Computed values

1. transition state for inward diffusion of P at Ti$_5$Si$_3$(0001) with mixed Si/Ti termination, 2.1 P atoms per nm², between the lowest-energy site up to 2.15 Å below the surface and the lowest-energy site 2.15–4.3 Å below it: rev-vdW-DF2 lower transverse-mode frequency of phosphorus in the rigid-lattice approximation 358 cm-1, frozen-host vibration frequency of the phosphorus atom for the harder of its two modes transverse to the path 363 cm-1